Experimentally, InP (zincblende, F-43m) has a Debye temperature of 420 K (273 K, calorimetric). We ran GGA-PBEsol on wurtzite InP (space group P63mc) and found that its Θ_D (elastic) is 293.7 K.

When VMoCo2Si2 (space group P-4m2) (under an applied pressure of 3 GPa) is calculated with SevenNet-l3i5 (machine-learned potential), the cell volume per atom is 13.6 Å^3/atom.

When ordered In0.75Ga0.25N (space group P3m1) (-0.8% uniaxial strain parallel to [0001]) is calculated with HSE, the calculated lowest direct band-gap energy E_dir is 0.890 eV.

We ran PET-OMat-S (machine-learned potential) on HfZrN (space group Pm) and found that its min. optical phonon freq. at Γ (imag. as negative) is 69.87 cm^-1.

We ran r²SCAN on TiTaSi2 (space group P-6m2) (+3.38% shear deformation between [11-20] and [0001]) and found that its electronic density of states near the Fermi level (within about 0.2 eV) is 0.398 states/eV per atom, its mean Fermi velocity ⟨v_F⟩ is 6.969 10⁵ m/s, its elastic strain energy is 6.648 meV per atom and its shear stress is 4.074 GPa.

When ordered ZnS0.25Se0.75 (space group R3m) is calculated with MACE-MPA-0+D3(BJ) (machine-learned potential) (remark: without LO-TO splitting), the highest optical phonon frequency at Γ is 317 cm^-1.

We ran GGA-PBEsol on ordered BaZr0.5Ti0.5O3 (space group Fm-3m) and found that its static dielectric constant κ is 112.9.

We ran GGA-PBEsol on Sb2FeGaO6 (space group R3) (-3% (0001) biaxial strain) (remark: doubtful) and found that its elastic strain energy is 21.45 meV per atom.